Simulation summary

[r2SCAN+rVV10] tetragonal (P42/nmc) HfO2 with Si on 6.25% of the cation sites, clamped to the polar phase's (111) plane at -3% biaxial strain, in its own lowest orientation, one quasi-random Hf30Si2O64 cell (remark: the tetragonal cell is distorted, and is tetragonal only on average): mean Bader charge of Si = 3.31 e, mean Bader charge of Hf = 2.73 e, mean Bader charge of O = -1.38 e
[r2SCAN+rVV10] ZrO₂:Si (Pca2₁, Si on 6.25% of cation sites), (111) film, biaxial strain ε = -2%, one quasi-random cation arrangement in a Zr₃₀Si₂O₆₄ cell (remark: the polar phase is strongly distorted): mean Bader charge of Si = 3.31 e, mean Bader charge of Zr = 2.69 e, mean Bader charge of O = -1.36 e